Compound  Symmetry  System  Method  Result
Fe2GaVO6  R3  -  r2SCAN+U  G 84 GPa; elastic modulus 224 GPa
MgAl2SiO6  R-3m  -  DFT (r2SCAN)  average volume per atom 10.5 Å³/atom
(1 0 0)-oriented CoRhGe surface  Cmcm  -  DFT (r2SCAN)  γ_surf 1.87 J/m^2
Bi3RhZrIr3O14  C2  -  DFT (r2SCAN)  average volume per atom 12.2 Å³/atom
Au2GaSi2  P63/mmc  -  DFT (r2SCAN)  crystal density 9.54 g/cm³; energy relative to the most stable decomposition products 152 meV/atom; atomization energy per atom 3.75 eV per atom; electronic density of states at the Fermi level N(EF) 0.32 per eV per atom
(0001)-oriented MnGaPo2 surface  P-3m1  without spin polarization  DFT (r2SCAN)  γ_surf 0.04 J/m^2
HfNbSi2  P21/c  without spin polarization  DFT (r2SCAN)  E_f -0.62 eV per atom
(1 0 1)-oriented CoPd7S2 surface  P1  -  DFT (r2SCAN)  γ_surf 1.23 J/m^2
BaV2O2F8  P622  start: r²SCAN  GW (G0W0 from r2SCAN)  computed bandgap energy 7.99 eV
Ca2AlVO6  Cc  -  r2SCANh  computed bandgap energy 2.59 eV
FeRuAl2  Fm-3m  -  DFT (r2SCAN)  crystal density 6.80 g/cm³; atomization energy per atom 4.99 eV per atom
Ni3Pd4Cu  P4mm  -  DFT (r2SCAN)  average volume per atom 12.9 Å³/atom
Sr2MnN3  Cmcm  -  hybrid DFT (HSE06)  computed bandgap energy 0.85 eV
AgAuRu2Se5  Pca21  no spin  r2SCAN+rVV10  average volume per atom 18.6 Å³/atom
Sn(PO4)Cl  C2/c  -  DFT (r2SCAN)  V_avg (vs. Li, lower cutoff 1.5 V) 2.71 V; Li storage capacity down to 1.5 V 430 mAh/g; volume expansion on discharge to 1.5 V vs. Li metal 41 %; maximum relative contribution of tin reduction to the capacity 100 %
Ni2Pd4In  Cmmm  -  DFT-PBEsol  G 55 GPa; elastic modulus 149 GPa
Sc3O4  Fd-3m  -  DFT (r2SCAN)  crystal density 3.80 g/cm³; energy relative to the most stable decomposition products 107 meV/atom; atomization energy per atom 6.92 eV per atom; electronic density of states at the Fermi level N(EF) 0.48 per eV per atom
(1 0 0)-oriented Mn2Nb5O4 surface  I4/mmm  without spin polarization  DFT (r2SCAN)  vacuum work function 3.66 eV
Mn3Ni24Ge4Sb  Pm-3m  -  DFT (r2SCAN)  magnetization M 0.63 Bohr magnetons per atom
ZrCo2Ag  P3  -  DFT (r2SCAN)  E_f -0.11 eV per atom
Be7C2N2  R3m  -  DFT (r2SCAN)  incompressibility 203 GPa
MnAl2Sn  Pmmn  -  DFT (r2SCAN)  crystal density 5.46 g/cm³; energy relative to the most stable decomposition products 67 meV/atom; atomization energy per atom 3.55 eV per atom; electronic density of states at the Fermi level N(EF) 0.33 per eV per atom
CuBeO2  P-4m2  -  r2SCAN+U  crystal density 4.98 g/cm³; energy relative to the most stable decomposition products 31 meV/atom
Hf2TiNbGa2  P-3m1  -  DFT (r2SCAN)  average volume per atom 17.9 Å³/atom